Computed values

At the optB88-vdW level, LaCoP (I41md, no. 109) (on the lattice of LaRhP) shows a density of electronic states g(E) within roughly 0.2 eV on either side of the Fermi level of 1.032 states/eV per atom, a DOS spin polarization near EF of -28.61 % and a maximum local spin moment of 0.434 μ_B.
At the LDA level, hafnium monosilicide (HfSi) (Cmcm, no. 63) shows a density of electronic states g(E) within roughly 0.2 eV on either side of the Fermi level of 0.248 states/eV per atom and an average band velocity magnitude at EF of 5.513 10⁵ m/s.
According to MS-PBEl, Ti2NiH2 (I4/mmm, no. 139) has a density of electronic states g(E) within roughly 0.2 eV on either side of the Fermi level of 0.883 states/eV per atom.
At the r2SCAN+D3(BJ)-ATM level, Ta2NbTi3C3 (P3m1, no. 156) shows a density of electronic states g(E) within roughly 0.2 eV on either side of the Fermi level of 0.947 states/eV per atom.
According to MS-B86bl, TaAl (P21/m, no. 11) has a density of electronic states g(E) within roughly 0.2 eV on either side of the Fermi level of 0.493 states/eV per atom and an average band velocity magnitude at EF of 4.240 10⁵ m/s.
According to HSE, Ga5N2PAs2 (R3m, no. 160) has a density of electronic states g(E) within roughly 0.2 eV on either side of the Fermi level of 0.050 states/eV per atom.
At the r²SCAN level, RuRh4Co5 (P4/mmm, no. 123) shows a density of electronic states g(E) within roughly 0.2 eV on either side of the Fermi level of 0.660 states/eV per atom, a DOS spin polarization near EF of -69.45 % and a maximum local spin moment of 2.336 μ_B.
According to SCAN, Hf3TiC2N2 (P4mm) has a density of electronic states g(E) within roughly 0.2 eV on either side of the Fermi level of 0.226 states/eV per atom.